MoNi2P3 (space group P-6m2)
functional: r2SCAN
E_f: -0.55 eV per atom

ScSnSbO₆ (space group P312, No. 149)
functional: r2SCAN
E_f: -2.27 eV per atom

MAX-phase Hf₂SnN
functional: r2SCAN
V/N: 16.6 Å3/atom

half-Heusler niobium iron antimonide
functional: r²SCAN+rVV10
mass density: 8.71 g/cm3
formation energy with respect to competing phases: -23 meV atom⁻¹
cohesive energy: 5.10 eV per atom

carbon-doped BP with a dopant concentration of 10^20.35 cm⁻³, annealed at 700 °C after growth at 1100 °C, an anion share of 0 and a hydrogen pressure of 10^−1 bar
functional: VASP (PBEsol)
base-10 logarithm of the hole concentration per cm³: 20.00
acceptor energy level: 0.0616 eV
log10 of the compensating charge density in e/cm³: 19.79
supersaturation (μ − μ_sat): 0.823 eV

TlAcI (space group P-3m1)
functional: vdW-DF-cx
theoretical E_g (direct): 0.32 eV

Li₇Mg₂Ga₇O₁₆ (space group P2/m, No. 10)
functional: HSE06
theoretical energy gap: 5.56 eV

Cs2Li2GeO4 (space group P-1)
functional: r2SCAN
total magnetic moment per atom: 0.00 μB per atom

carbon in Al₂₆Ga₁₈B₄N₄₈
functional: HSE (32% exact exchange)
energy above the strain-free binary end members: 161 meV per cation

Ca₃V₂O₈ (calcium orthovanadate) (space group C2/m, No. 12)
functional: r2SCAN
E_f: -3.09 eV per atom
lab value: Ca3V2O8 (R3c): formation enthalpy -3782.5 kJ/mol, or -3.0156 eV/atom (298 K)

V3B5As (space group P-3m1)
functional: r2SCAN
E_f: -0.69 eV per atom

Cs₂CdO₂ (space group I4/mmm, No. 139)
functional: r²SCAN+rVV10
V/N: 27.4 Å3/atom

GdCoIn₅ (space group P4/mmm, No. 123)
functional: r2SCAN
theoretical energy gap: 0.00 eV

ZrAsS (space group Immm, No. 71)
functional: r2SCAN
total magnetic moment per atom: 0.00 μB per atom

TaReSi3 (space group P4/nmm)
functional: r2SCAN
E_f: -0.30 eV per atom

SrCdGeS₄ (space group I4̄, No. 82)
functional: r2SCAN
V/N: 24.7 Å3/atom